r2SCAN gives Ba2P2O7 in C2/m an average of the 6 shortest interatomic distances from the Ba site of 2.680 Å.

HSE06 gives Ba3V2O8 (barium orthovanadate) in No. 12 an average of the 6 shortest interatomic distances from the Ba site of 2.808 Å.

r2SCAN predicts that SrBa2YTe4 in P2/m has an average of the 6 shortest interatomic distances from the Ba site of 3.480 Å.